- reaction Ti(cyclo[CCHCHCHCH])* → Ti* + cyclo[CCHCHCHCH]* on Si-terminated C54-TiSi2(111) precovered with 2.2 Ti(Cp) per nm², supercell area of 1.82 nm²: optB88-vdW//rev-vdW-DF2 (remark: the same calculation in rev-vdW-DF2 missed its lab check on clean surfaces' barriers; only an estimate, as no saddle converged; the clean surface's cell may differ in width) transition-state destabilization relative to the clean surface, both energies referenced to the gas (positive = less stable) 0.48 eV
- HfO₂(1̄11) (monoclinic, fluorinated, 18.3 F/nm²), one impact of a neutral 25 eV H atom, incident along the normal, aimed at a point 0.1 Å from the highest Hf atom, on a line that passes 0.54 Å from F 1.8 Å above the top and 0.10 Å from Hf at the top, slab at 0 K, at the moment of the greatest force on the projectile: RPBE on r2SCAN geometries (remark: not checked against measurements; one trajectory, not a mean) potential energy V (zero for the slab at rest with the projectile far away) 11.94 eV
- amorphous Al₂O₃ film surface with an areal OH density of 7.2/nm², reaction O-H* + MoO2Br2 → O-MoOBr2(OH)*, in-plane cell area 1.11 nm², pressure of the gas 10 Pa: transition-state theory on HSE06-D3(BJ)//r2SCAN+rVV10 (remark: r2SCAN+rVV10 missed its lab check on sticking probabilities; includes a surface proton's move; one patch of a glass that a learned potential made; the product can fall back, so it assumes a further step that takes 1 s; the slab has a lower form; with estimated vibrations) base-10 logarithm of the per-site net rate in s⁻¹ at 150 °C, assuming no competing reactions -8.3, base-10 logarithm of the per-site net rate in s⁻¹ at 250 °C, assuming no competing reactions -6.6, base-10 logarithm of the per-site net rate in s⁻¹ at 350 °C, assuming no competing reactions -5.7, base-10 logarithm of the per-site net rate in s⁻¹ at 450 °C, assuming no competing reactions -6.5
- cubic nickel disilicide (Fm3̄m), interstitial N (Nᵢ): RPBE (remark: not checked against measurements; the real crystal may never be dilute in its defects) ΔEf relative to the most stable N site (Ni-rich limit set by E_f = 0 for a native defect) 0.00 eV, ΔEf relative to the most stable N site (Si-rich limit set by E_f = 0 for a native defect) 0.97 eV, E_f − E_f,min for N sites at mid-range chemical potentials 0.32 eV
- an O vacancy near the interface of amorphous HfO2 on amorphous Al2O3, 0.1 Å into the amorphous Al2O3 from interface 1, total charge 0, reaction: the O vacancy + H2 → 2 H on its cations: RPBE (remark: one path at one site in one model; not checked against measurements) relative energy of the initial state (zero: separated neutral site and H₂ gas molecule) 0.20 eV, final-state energy relative to the isolated neutral site and gas-phase H₂ -0.67 eV
- amorphous Si₃N₄ bearing 4.3 NH₂ and 4.3 NH nm⁻² compared with amorphous SiO₂ bearing 4.1 OH nm⁻², initial uptake of tricarbonyl(trimethylenemethane)ruthenium after the inhibitor acetic acid (100 Pa; a layer with a one-molecule gap in each cell wherever it stays), precursor pressure at the surface 10 Pa: transition-state theory on rev-vdW-DF2//r2SCAN+rVV10 (no better than guessing on published processes) (remark: this method missed its lab check on sticking probabilities; first steps on ideal surfaces, not a film's selectivity; one patch of a glass that a learned potential made; the limits are for a further step that takes 1 s or no time; the reference surface relaxed to a lower form; the slab has a lower form; this approach missed its lab check on selectivity; uptake on Si3N4 may be too low) lower bound of log10 of the Si₃N₄-to-SiO₂ uptake-rate ratio at 150 °C -4.0, upper bound of the log10 uptake-rate ratio of Si₃N₄ to SiO₂ at 150 °C -0.4
- single Rh atom on freestanding single-vacancy (SV) graphene, one C atom removed: r2SCAN+rVV10 (remark: not checked against measurements; leaving the opening costs more) trans-sheet penetration energy barrier measured from the as-landed position 3.77 eV
- reaction Ir(MeCp)(chd)* → Ir(cyclo[CH2CHCHCHCHCH])(MeCp)* + H* on Ir(111) precovered with 5.6 NH per nm², 1.61 nm² cell, chd: 1,3-cyclohexadiene: optB88-vdW//rev-vdW-DF2 (remark: the same calculation in rev-vdW-DF2 missed its lab check on clean surfaces' barriers; the layer has a lower arrangement that the search missed; the search may have missed a lower arrangement of the layer; it binds differently on the clean surface) transition-state destabilization relative to the clean surface, both energies referenced to the gas (positive = less stable) 0.95 eV
- rhombohedral indium gallium zinc oxide (R3m), W substituting for In (WIn), ordered structure, charge state +3, phonon-carrier scattering neglected, defect concentration 1×10²⁰ cm⁻³, directionally averaged: PBEsol (partly with r2SCAN force constants) + T-matrix and Boltzmann transport (remark: the same calculation in r2SCAN missed its lab check on dopants that give free carriers; the change in the bonds probably reaches beyond the atoms calculated; the real, disordered material conducts heat much less well) LTC at 300 K with the defect modelled solely by its mass difference ΔM 21.5 W/mK
- hexagonal tantalum nitride (P6̄m2), interstitial C (Cᵢ), most stable site, C taken from diamond: PBEsol on rescaled r2SCAN geometries (remark: not checked against measurements) solution energy without ZPE correction 5.72 eV
- Ti grown pseudomorphically on Re(0001): r2SCAN+rVV10 (remark: this method missed its lab check on wetting) ΔEf (ML 1) per atom vs. unstrained bulk metal, negative for wetting -0.32 eV, formation energy per atom of monolayer 2 relative to the unstrained bulk metal 0.11 eV, formation energy per atom of monolayer 3 relative to the unstrained bulk metal 0.14 eV, energy per unit area to cover the bare substrate with one monolayer taken from the bulk metal -0.78 J m⁻², Eb(1 ML) = (E_slab + N E_atom − EML/slab)/N 5.19 eV, burial energy per atom of the first monolayer, below the substrate's top layer 0.06 eV
- cubic silver (Fm3̄m), substitutional Pd on the Ag site at the (111) intrinsic stacking fault, ΔE = E(site) − E(bulk site): RPBE on rescaled r2SCAN geometries (VASP) (remark: not checked against measurements) E_site at d = 1.2 Å from the fault center (hexagonal layer) 0.016 eV, site energy at 3.6 Å from the fault center (cubic stacking) 0.006 eV, site energy at 5.9 Å from the fault center (cubic stacking) 0.000 eV
- dissociation of adsorbed CH₃CHC into adsorbed CH₂CHC and an adsorbed H atom on Al-terminated γ-TiAl(110): optB88-vdW//rev-vdW-DF2 (remark: the same calculation in rev-vdW-DF2 missed its lab check) forward barrier Ea,fwd, referenced to the adsorbed reactant 1.15 eV
- Zr2Si (I4/mcm), interstitial Cl: LAK + defect scattering theory (remark: not checked against measurements) Tr(Δρ0)/(3c) (c → 0) 46.8 μΩ cm per at.%
- antiparallel WSe₂/MoSe₂ van der Waals bilayer with stacking sequence AbA/BaB (bottom layer first), sites lettered from the bottom, anions in capitals, strained to a common lattice, doped by two symmetric gates, carriers at 300 K, atoms held fixed, steps are vacuum above minus below, each extrapolated to the plane midway between the outermost atoms: rev-vdW-DF2 with spin-orbit coupling (remark: the same calculation in r2SCAN+rVV10 missed its lab check) potential step at a hole density of 3×10¹³ cm⁻² -176.2 mV, potential step at a hole density of 1×10¹³ cm⁻² -107.7 mV, potential step at a hole density of 0.3×10¹³ cm⁻² -62.0 mV, built-in potential step without free carriers -40.3 mV, potential step at an electron density of 0.3×10¹³ cm⁻² -46.5 mV, potential step at an electron density of 1×10¹³ cm⁻² -59.8 mV
- gas-phase dissociative electron attachment e⁻ + AlMe(NMe2) → Al(NMe2) + CH3⁻: r2SCAN-D4//ωB97X-D3(BJ) (remark: not checked against measurements) thermochemical threshold at 0 K 1.90 eV
- reaction between adsorbed H₂O and one oxygen adatom to yield 2 surface-bound OH species on the Al/Co-terminated (110) face of CoAl: r2SCAN+rVV10//rev-vdW-DF2 (remark: the same calculation in rev-vdW-DF2 missed its lab check; a lower minimum lies just before the saddle; the slab's lower magnetic state isn't used; the top lies below the separated reactants or products) activation energy Ea (reference: reactants adsorbed separately) -0.09 eV
- otherwise H-covered 4H-SiC(0001) with bilayer steps, reaction SiCl2(g) → SiCl2* (addition to dangling bonds; the Si atom bridges the two sites) at an atom of a step's edge and the lower terrace's nearest (bare C and bare Si), 2.62 nm² cell: r2SCAN+rVV10 ZPE contribution to the overall reaction energy, from the separated reactants to the product 0.08 eV
- clean Si(001)-2×1, strained by −3.0% in its plane, reaction Sb (adatom) + Si (top layer) → Sb (top layer) + Si (adatom) (an adatom's exchange into the top layer), 2.22 nm² cell: rev-vdW-DF2//r2SCAN+rVV10 (remark: not checked against measurements) Ea 0.98 eV, activation energy of the reverse reaction 1.14 eV
- gas-phase reaction SiPh(OMe)3 → Si(OMe)3 + Ph: a collision-limit estimate on ωB97M-V//PBE0-D3(BJ) (remark: not checked against measurements) upper bound on log10(k∞/s⁻¹) at 200 °C -30.7, upper bound on log10(k∞/s⁻¹) at 300 °C -21.9, upper bound on log10(k∞/s⁻¹) at 400 °C -15.7
- indium phosphide, B substituting for P (BP): r2SCAN+rVV10 with HSE06 band edges (remark: such peaks were too low in GaN) emission maximum assuming radiative electron capture by a center of charge -1 0.58 eV
- copper, diffusion of the Pt_Cu-V_Cu complex, path: the lowest for long-range travel: RPBE (remark: the same calculation in PBEsol missed its lab check) activation volume for migration (positive when the barrier increases with pressure) 1.1 Å^3, lowest slope of migration energy vs. tensile biaxial strain in the (111) plane among hop orientations -24 meV/%, strain derivative of the migration barrier for biaxial strain in the (111) plane (tensile positive), maximum over orientations 2 meV/%, lower limit over orientations of the slope of hopping barrier versus tensile strain, uniaxial loading along [100] -65 meV/%, upper limit over orientations of the slope of hopping barrier versus tensile strain, uniaxial loading along [100] 30 meV/%
- N_O defect in a-In-Ga-O (In/Ga = 1/1), O site, first coordination shell in the undefected structure: 3 Ga at 1.85, 1.88, 2.04 Å: r2SCAN (remark: a learned potential made the glass; not checked against measurements, and a related check on crystals missed; a single hole may be bound too weakly; one site in one model) (+1/0) CTL below the CBM 0.10 eV, (0/−1) CTL below the CBM 0.56 eV, (+1/0) CTL above the VBM 1.64 eV, (0/−1) CTL above the VBM 1.18 eV
- TS2 for Si–Ge cleavage in SiH₂F-GeH₃ (SiGe cluster model) by F⁻ in water, 3 further explicit waters, etchant at 1 mol/L, associative path; at this point: Si-O forms: B3LYP-D4/C-PCM Si–Ge distance to the leaving group 2.534 Å, magnitude of the unstable-mode frequency 56 cm^-1, Si···O distance for the bond being formed 2.436 Å, angle between the forming bond and the leaving-group bond 87 °